DFT results

formula; case; method; remark; minimum non-bonding separation of adsorbate Ru from surface N [angstrom]; largest Δr(Ru–O) upon adsorption [angstrom]
RuO4/β-Si3N4(0001) with 6.0 NH2 and 6.0 NH per nm²; coverage 0.67 × 10¹⁴ cm⁻², molecular state; r2SCAN+rVV10; the gap nearly closes, so it's sensitive to the cell and method; 3.69; 0.014